{"compound": "monoclinic AlAg₂Te₃", "space_group": "Cc, no. 9", "system": "neutral point defect V(Al), 36-atom cell, μi = μi(pure element)", "method": "hybrid DFT (HSE06)", "remark": "doubtful: it includes the strain energy of another functional's geometry", "formation enthalpy [eV]": 3.0}
{"compound": "cubic Al₂CuNi", "space_group": "Fm3̄m, no. 225", "system": "(110) facet, 10.3 Å thin film", "method": "HISS", "near-Fermi-level density of states (DOS, window half-width ≈ 0.2 eV) [states/eV per atom]": 0.283}